Computed values

Task: estimate the DFT-PBEsol result for the (100) surface of tetragonal CuGdOSe (P4/nmm, no. 129) (thickness t = 7.8 Å).
Answer: largest spin moment on one atom 6.836 μB

Task: estimate the DFT-r2SCAN result for the (100) surface of monoclinic Cd3S4Se2Zn3 (C2, no. 5) (thickness t = 18.1 Å).
Answer: ionization potential 6.1 eV

Task: estimate the DFT-r2SCAN result for LaTaN2O (Pmc21).
Answer: volume 13 Å³/atom

Task: estimate the DFT-PBEsol result for the (100) surface of orthorhombic Co2FeSb2Sc (Pmn2_1, no. 31) (thickness t = 8.3 Å).
Answer: work function 4.2 eV

Task: estimate the DFT (LDA) result for Zr substituting for Ti (site 2 of 2) in Ti4SnPN2 (P-6m2) (1 in 16) (remark: doubtful: it includes the strain energy of another functional's geometry).
Answer: substitution energy 0.2 eV

Task: estimate the r2SCAN+D3(BJ) result for CdO (Fm-3m).
Answer: median energy of the optical transitions 5.803 eV

Task: estimate the DFT-r2SCAN result for rhombohedral C3Hf4S (R-3m, no. 166).
Answer: density of states within about 0.4 eV of the Fermi level 0.306 states/eV per atom

Task: estimate the DFT-r2SCAN result for a niobium atom occupying a tin lattice site (NbSn) in cubic SnTi3 (Pm-3m, no. 221) (substitution level 1/8).
Answer: substitution energy 1.2 eV